Simulation summary

Q: What does RPBE on r2SCAN+rVV10 geometries give for a short-circuited capacitor of tetragonal P4mm PbTiO₃(001) with Ir-terminated IrAl(001) electrodes (17 cation planes thick, ending in PbO, CsCl-type IrAl strained to fit the film, abrupt single-domain model) (remark: the same calculation in HSE06 missed its lab check; the electrode is strained by up to 8.3%; sensitive to the k-mesh)?
A: The EC − EF at the interface that the polarisation points away from is 0.70 eV, the Schottky barrier for electrons ΦBn (P toward the contact) is 0.67 eV, the hole barrier height for polarization directed away from the interface is 1.07 eV and the hole barrier height for polarization directed toward the interface is 1.11 eV.

Q: What does PBEsol with a finer k-mesh on r2SCAN+rVV10 geometries give for a shorted capacitor of wurtzite Al0.67Sc0.33N (0001) between Ta(111) electrodes (8 cation planes thick, ordered alloy with zigzag chains of the rarer cation, bcc Ta strained to fit the film, single domain) (remark: the same calculation in HSE06 missed its lab check; the electrode is strained by up to 5.3%; an electrode reconstructed; an interface reacted)?
A: The EC − EF at the interface that the polarisation points away from is 0.82 eV, the Schottky barrier for electrons ΦBn (P toward the contact) is 0.40 eV, the hole barrier height for polarization directed away from the interface is 1.82 eV and the hole barrier height for polarization directed toward the interface is 2.25 eV.

Q: What does LDA on r2SCAN+rVV10 geometries give for a shorted capacitor of polar (Pca21) HfO2 (001) between NiO2-ended LaNiO3(001) electrodes (8 cation planes thick, cubic perovskite LaNiO3 strained to fit the film, abrupt single-domain model, polarization counted from cubic fluorite) (remark: the same calculation in HSE06 missed its lab check; the electrode is strained by up to 6.6%; an electrode reconstructed; a band edge is near the Fermi level in r2SCAN+rVV10, so carriers may spill into the film)?
A: The EC − EF at the interface that the polarisation points away from is 4.19 eV, the Schottky barrier for electrons ΦBn (P toward the contact) is 4.00 eV, the hole barrier height for polarization directed away from the interface is 0.09 eV and the hole barrier height for polarization directed toward the interface is 0.28 eV.

Task: estimate the PBEsol on r2SCAN+rVV10 geometries result for a shorted capacitor of tetragonal (P4mm) PbTiO3 (001) between Pt(001) electrodes (17 cation planes thick, ending in TiO2, fcc Pt strained to fit the film, abrupt single-domain model, with Hf in place of all the outermost cations at its top interface, polarized toward the top interface) (remark: the same calculation in HSE06 missed its lab check; a band edge may be pinned at the Fermi level).
Answer: EC − EF at the interface that the polarisation points away from 0.88 eV, Schottky barrier for electrons ΦBn (P toward the contact) 1.44 eV, hole barrier height for polarization directed away from the interface 0.85 eV and hole barrier height for polarization directed toward the interface 0.29 eV

Task: estimate the RPBE on r2SCAN+rVV10 geometries result for the W(110)/w-Al₀.₇₅Sc₀.₂₅N(0001)/W(110) capacitor in short circuit (8 cation planes thick, ordered alloy with zigzag chains of the rarer cation, bcc W strained to fit the film, abrupt single-domain model) (remark: the same calculation in HSE06 missed its lab check; the electrode is strained by up to 6.7%).
Answer: EC − EF at the interface that the polarisation points away from 1.23 eV, Schottky barrier for electrons ΦBn (P toward the contact) 2.09 eV, hole barrier height for polarization directed away from the interface 2.60 eV and hole barrier height for polarization directed toward the interface 1.74 eV

Q: What does r2SCAN+rVV10 give for a Pca2_1 HfO₂(111) ferroelectric capacitor with Cu(111) electrodes under short-circuit boundary conditions (6 cation planes thick, fcc Cu strained to fit the film, abrupt single-domain model, polarization counted from cubic fluorite) (remark: the same calculation in HSE06 missed its lab check; the electrode is strained by up to 6.2%; an electrode reconstructed)?
A: The EC − EF at the interface that the polarisation points away from is 1.87 eV, the Schottky barrier for electrons ΦBn (P toward the contact) is 1.72 eV, the hole barrier height for polarization directed away from the interface is 3.06 eV and the hole barrier height for polarization directed toward the interface is 3.22 eV.

Q: What does RPBE on r2SCAN+rVV10 geometries give for a ferroelectric Pca2_1 Hf₀.₅Zr₀.₅O₂(001) film sandwiched between Mo(110) electrodes under short-circuit conditions (6 cation planes thick, ordered alloy, bcc Mo strained to fit the film, abrupt single-domain model, polarization counted from cubic fluorite) (remark: the same calculation in HSE06 missed its lab check; the film is so thin that its interfaces distort its middle)?
A: The EC − EF at the interface that the polarisation points away from is 1.38 eV, the Schottky barrier for electrons ΦBn (P toward the contact) is 1.24 eV, the hole barrier height for polarization directed away from the interface is 2.80 eV and the hole barrier height for polarization directed toward the interface is 2.93 eV.

Q: What does RPBE on r2SCAN+rVV10 geometries give for a ferroelectric Pca2_1 Hf₀.₅Zr₀.₅O₂(111) film sandwiched between Ru(0001) electrodes under short-circuit conditions (6 cation planes thick, ordered alloy, hcp Ru strained to fit the film, abrupt single-domain model, polarization counted from cubic fluorite, with 1/2 O removed and 1/2 N added for each outermost cation at its top interface, polarized away from the top interface) (remark: the same calculation in HSE06 missed its lab check)?
A: The EC − EF at the interface that the polarisation points away from is 1.49 eV, the Schottky barrier for electrons ΦBn (P toward the contact) is 1.83 eV, the hole barrier height for polarization directed away from the interface is 2.64 eV and the hole barrier height for polarization directed toward the interface is 2.31 eV.

Task: estimate the TASK on r2SCAN+rVV10 geometries result for a shorted capacitor of wurtzite Al0.67Sc0.33N (0001) between Au(111) electrodes (8 cation planes thick, ordered alloy with zigzag chains of the rarer cation, fcc Au strained to fit the film, abrupt single-domain model) (remark: the same calculation in HSE06 missed its lab check; an electrode reconstructed).
Answer: EC − EF at the interface that the polarisation points away from 2.68 eV, Schottky barrier for electrons ΦBn (P toward the contact) 1.83 eV, hole barrier height for polarization directed away from the interface 1.03 eV and hole barrier height for polarization directed toward the interface 1.89 eV

Q: What does HSE06 band edges on the r2SCAN+rVV10 line-up give for the ZrB₂/o-HfO₂/ZrB₂ stack in short circuit ((001)-oriented Pca2_1 film, B-terminated (0001) electrodes) (8 cation planes thick, AlB2-type ZrB2 strained to fit the film, abrupt single-domain model, polarization counted from cubic fluorite) (remark: this method missed its lab check)?
A: The EC − EF at the interface that the polarisation points away from is 2.87 eV, the Schottky barrier for electrons ΦBn (P toward the contact) is 3.60 eV, the hole barrier height for polarization directed away from the interface is 3.38 eV and the hole barrier height for polarization directed toward the interface is 2.65 eV.

Task: estimate the PBEsol with a finer k-mesh on r2SCAN+rVV10 geometries result for the TiN/o-Hf₀.₅Zr₀.₅O₂/TiN stack in short circuit ((001)-oriented Pca2_1 film, Ti-terminated (111) electrodes) (8 cation planes thick, ordered alloy, rock-salt TiN strained to fit the film, abrupt single-domain model, polarization counted from cubic fluorite, with 1/2 N added for each outermost cation at its top interface, polarized toward the top interface) (remark: the same calculation in HSE06 missed its lab check; a band edge is near the Fermi level in r2SCAN+rVV10, so carriers may spill into the film).
Answer: EC − EF at the interface that the polarisation points away from 0.67 eV, Schottky barrier for electrons ΦBn (P toward the contact) 0.30 eV, hole barrier height for polarization directed away from the interface 3.34 eV and hole barrier height for polarization directed toward the interface 3.71 eV

Task: estimate the PBEsol with a finer k-mesh on r2SCAN+rVV10 geometries result for a TiC(001)/P4mm-KNbO₃(001)/TiC(001) capacitor under short-circuit boundary conditions (16 cation planes thick, ending in NbO2 below and KO above, rock-salt TiC strained to fit the film, abrupt single-domain model, polarized toward the top interface) (remark: the same calculation in HSE06 missed its lab check; the electrode is strained by up to 8.1%; sensitive to the k-mesh; carriers spilled into the film in r2SCAN+rVV10, so barriers and fields reflect a pinned band edge, not the interface).
Answer: EC − EF at the interface that the polarisation points away from 0.06 eV, Schottky barrier for electrons ΦBn (P toward the contact) -0.40 eV, hole barrier height for polarization directed away from the interface 1.49 eV and hole barrier height for polarization directed toward the interface 1.95 eV